Simulation summary

## CoPtRu2Si5 (P3m1)
r2SCAN+rVV10 results
energy of formation: -0.29 eV/atom

## tetragonal BaCoS2
PBEsol results
energy of formation: -1.25 eV/atom

## cubic Lu3AlO (Pm-3m, no. 221)
HSE06 results
remark: doubtful: it includes the strain energy of another functional's geometry
energy of formation: -1.30 eV/atom

## CrVO4-type aluminium orthophosphate
SevenNet-l3i5 (machine-learned potential) results
energy of formation: -2.56 eV/atom
experiment: AlPO4 (phase not stated): formation enthalpy -1733 kJ/mol (298 K)